DFT results

bare Mo(110), MoO2Cl2 adsorbed on a full inhibitor layer of C6H6 (bound by C6H6 → C6H5* + ½ H2; 2.6 per nm²), less one molecule per cell,, 1.54 nm² cell
functional: optB88-vdW//r²SCAN+rVV10
remark: not checked against measurements
molecular adsorption energy (negative if bound): -5.08 eV

amorphous WO3 with 4.1 OH per nm² (a model of tungsten's native oxide), H2O adsorbed on a full inhibitor layer of butanethiol (bound by BuSH + OH* → C4H9S* + H2O; 4.1 per nm²), 1.46 nm² cell
functional: r²SCAN+rVV10
remark: this method missed its lab check on layers' densities and losses; one patch of a glass that a learned potential made
molecular adsorption energy (negative if bound): -0.53 eV

clean Cu(111) surface, tricarbonyl(trimethylenemethane)ruthenium adsorbed on a full inhibitor layer of methanethiol (bound by MeSH → CH3S* + ½ H2; 6.1 per nm²), A = 1.48 nm² per cell
functional: optB88-vdW//r²SCAN+rVV10
remark: not checked against measurements
molecular adsorption energy (negative if bound): -0.68 eV

clean Ru(0001) surface, tetrakis(dimethylamido)hafnium adsorbed on a full inhibitor layer of trimethylamine (bound by NMe3 → C3H8N* + ½ H2; 3.2 per nm²), A = 1.57 nm² per cell
functional: r²SCAN+rVV10
remark: not checked against measurements
molecular adsorption energy (negative if bound): -0.82 eV